Computed values

## CuPdAu$_{10}$ in #12
PBEsol+DMFT results
largest lasting moment of a d shell in the paramagnet: 0.014 μB
largest instantaneous moment of a d shell: 0.614 μB
mass enhancement of the quasiparticles: 1.005